{"compound": "a-SiO2 slab carrying 1.4 free OH per nm² of surface", "system": "etch step (*O)2SiF2 + H2O(g) → (*O)SiF2(OH) + *OH (H2O breaking the Si-O back bond; once the site has reacted with 1 HF), Si center, neighbors before reaction F (1.58 Å), F (1.58 Å), O (1.59 Å) and O (1.61 Å), scission of the 1.61 Å bond, 1.45 nm² cell", "method": "r2SCAN+rVV10", "remark": "one patch of a glass that a learned potential made; one site of one small amorphous model; the surface is metastable, as it has a lower form; charges from the smooth valence density", "Bader charge of the reacting Si atom at the transition state [e]": 3.27, "Bader charge of the reacting H atom at the transition state [e]": 0.67}
{"compound": "β-Si3N4(0001) with NH2 at 6.0 × 10¹⁴ cm⁻² and NH at 6.0 × 10¹⁴ cm⁻²", "system": "reaction N-SiH2(NHtBu)* + H → N-SiH(NHtBu)* + H2 (hydrogen abstraction by a radical; following N-H* + SiH2(NHtBu)2 → N-SiH2(NHtBu)* + tBuNH2; the grafted Si is bonded to one NH of the surface), periodic cell with a 1.50 nm² cross section", "method": "r2SCAN+rVV10", "remark": "charges from the smooth valence density", "Bader charge on the reacting Si atom in the transition state [e]": 2.87}